Calculated properties

Task: estimate the r2SCAN+rVV10 result for the NbOI₂-type NbOCl₂ monolayer (under -1% biaxial strain, relaxed from a polar initial structure) (remark: not checked against measurements).
Answer: 2D stress along the metal-oxygen chain axis (positive if tensile) -1.30 N/m and 2D stress along the halogen-bridged axis (positive if tensile) -0.81 N/m